First-principles data

Within r2SCAN with semicore states, an O atom (bonded to 1 In, 2 Ga and 1 Zn at 1.89 to 2.24 Å) in reduced-density amorphous InGaZnO4 (ρ = 5.53 g cm⁻³) (defect-free, quenched sample 8) (remark: such values missed their lab check; a learned potential made the glass) is found to have a ¹⁷O quadrupole coupling constant (C_Q) of -3.28 MHz.